{"compound": "SrBi2NiSe5", "space_group": "#127", "method": "r²SCAN", "formation energy from the elements [eV/atom]": -0.6}
{"compound": "Fe32AsSe8S23", "space_group": "#8", "method": "r²SCAN", "magnetization M [μ_B/atom]": 0.0}
{"compound": "Ta2Se3", "space_group": "#11", "method": "r²SCAN", "K0 [GPa]": 71}
{"compound": "L10 CoPt", "system": "double counting: fixed, kelvin: 600", "method": "PBEsol+DMFT at 600 K with a fixed double counting", "magnetic-ion PDOS normalized to the total DOS at the poorer DMFT gap edge (0 when the gap is absent or determined by a wide band) [%]": 0.00, "DMFT lasting moment m averaged over the Co sites [μ_B]": 1.40}
{"compound": "Li12Hf5Ni2Cu25", "space_group": "#38", "method": "r²SCAN", "mass density [g/cm^3]": 6.87, "energy relative to competing phases [meV/atom]": 46, "cohesive energy per atom [eV/atom]": 3.65, "density of states at the Fermi level [per eV per atom]": 0.39}
{"compound": "Sr3AlWN5", "space_group": "#15", "method": "r²SCAN", "mass density [g/cm^3]": 5.28, "energy relative to competing phases [meV/atom]": 57, "cohesive energy per atom [eV/atom]": 5.30}
{"compound": "CsFeSe2", "space_group": "#12", "method": "r2SCAN+rVV10", "largest atomic magnetic moment [μ_B]": 3.33, "saturation magnetic polarisation Js [T]": 0.00, "energy advantage of parallel spin alignment over the best alternative arrangement [meV per magnetic atom]": -529}
{"compound": "TaTcO4", "space_group": "#109", "method": "r²SCAN", "magnetization M [μ_B/atom]": 0.0}